According to r2SCAN meta-GGA, langasite-type TaGa₃Sr₃Si₂O₁₄ has a wavenumber of the most intense infrared band of 873 cm⁻¹, a highest infrared intensity among the vibrational modes of 2211 km/mol, a total IR intensity of 16459 km/mol and a highest infrared-active longitudinal optical mode frequency of 1034 cm⁻¹. At the r2SCAN meta-GGA level, CrAsTe [Pca2₁] (at a temperature of 600 K) shows a median MFP of heat-carrying phonons of 63 nm, a median vg (heat carriers) of 2.4 km/s and a κ-weighted median phonon relaxation time of 23 ps. According to r2SCAN+U, MoF3 [R-3c] (at 600 K) has a lattice thermal conductivity along the a axis of 3.5 W/(m·K), a κph ∥ b of 3.5 W/(m·K) and a lattice thermal conductivity along the c axis of 6.0 W/(m·K). At the r2SCAN meta-GGA level, AlInN₂ [Pmc2₁] shows an electronic contribution to the dielectric constant of 5.50, a lattice contribution to the static dielectric constant of 4.62, a refractive index (RI) of 2.35, a double refraction of 0.058, a sub-bandgap reflectance of 0.162 and an electronic dipole polarizability of 7.31 Å³ per formula unit. At the DFT (PBEsol) level, CoPd7 [Fm-3m] shows a 300 K current-weighted mean free path of conduction electrons of 33 nm and a transport spin polarization P (majority minus minority) of 80 %. According to r2SCAN meta-GGA, RhAsS [Pca2₁] has a powder SHG coefficient of 8.96 pm/V, a maximum SHG coefficient d for parallel pump and harmonic polarizations of 16.0 pm/V and a Miller's delta of 0.002 pm/V. At the r2SCAN meta-GGA level, InAl2P3 [Cc] shows an electronic contribution to the dielectric constant of 8.02, a lattice contribution to the static dielectric constant of 2.48, a refractive index (RI) of 2.83, a double refraction of 0.023, a sub-bandgap reflectance of 0.229 and an electronic dipole polarizability of 22.2 Å³ per formula unit. According to PBEsol with spin–orbit coupling, A15 SnTa₃ has an intrinsic resistivity at 300 K of 180.0 μΩ-cm. At the r2SCAN meta-GGA level, gittinsite (ZrCaSi₂O₇) shows an elastic constant C44 of 77.9 GPa, an elastic constant C55 of 94.3 GPa, an elastic constant C66 of 57.3 GPa, an elastic constant C15 of -16.5 GPa, an elastic constant C25 of 41.6 GPa and an elastic constant C35 of 21.4 GPa. According to r2SCAN with spin–orbit coupling, mobile holes (h⁺) in CuGeON [Pmc2₁] (remark: The undoped crystal's own electrons and holes change the coefficient by 10 μV/K or more up to 10¹⁸ per cm³ at 900 K, and the second set's often at heavier doping and lower temperature too. Those values hang on the gap, and on giving electrons and holes the same relaxation time. r2SCAN usually makes a gap too narrow. HSE06 gives these bands a gap of 2.30 eV) has a Seebeck coefficient at 300 K and a carrier concentration of 1e+18 cm⁻³ of 582 μV/K, a Seebeck coefficient at 300 K and a carrier concentration of 1e+19 cm⁻³ of 384 μV/K, a Seebeck coefficient at 300 K and a carrier concentration of 1e+20 cm⁻³ of 192 μV/K and a Seebeck coefficient at 300 K and a carrier concentration of 1e+21 cm⁻³ of 42 μV/K. According to r2SCAN meta-GGA, NaSm3GeS7 [P63] (remark: without LO-TO splitting) has an ω_max(Γ) of 427 cm⁻¹. At the r2SCAN meta-GGA level, AsP₂O₇ [P1] (remark: signs depend on the cell's orientation) shows a piezoelectric charge constant (d21) of 0.0 pC/N, a piezoelectric charge constant (d22) of 0.2 pC/N, a piezoelectric charge constant (d23) of 0.7 pC/N, a piezoelectric charge constant (d24) of 7.1 pC/N, a piezoelectric charge constant (d25) of -3.3 pC/N and a piezoelectric charge constant (d26) of 2.6 pC/N. According to r2SCAN with spin–orbit coupling, Ag₂Te₄O₁₁ [P1̄] (remark: The holes are so heavy that they may hop rather than move in bands, which the calculation assumes) has an equilibrium electron-hole pair density of the undoped crystal at 900 K of 8.5e+15 cm^-3. At the r2SCAN meta-GGA level, Zr₃Ba₂O₈ [C2/m] shows a square root of the per-axis mean-square displacement (MSD) of Ba at 0 K of 0.037 Å, a square root of the per-axis mean-square displacement (MSD) of Zr at 0 K of 0.035 Å and a square root of the per-axis mean-square displacement (MSD) of O at 0 K of 0.057 Å. According to HSE06 with spin–orbit coupling, mobile holes (h⁺) in Ag₅AsO₄F₂ [Amm2] has a Seebeck coefficient at 300 K and a carrier concentration of 1e+18 cm⁻³ of 675 μV/K, a Seebeck coefficient at 300 K and a carrier concentration of 1e+19 cm⁻³ of 477 μV/K, a Seebeck coefficient at 300 K and a carrier concentration of 1e+20 cm⁻³ of 279 μV/K and a Seebeck coefficient at 300 K and a carrier concentration of 1e+21 cm⁻³ of 92 μV/K. According to r2SCAN meta-GGA, stillwellite-type PrGeBO₅ [P3₁] has a wavenumber of the most intense infrared band of 724 cm⁻¹, a highest infrared intensity among the vibrational modes of 905 km/mol, a total IR intensity of 6461 km/mol and a highest infrared-active longitudinal optical mode frequency of 1110 cm⁻¹.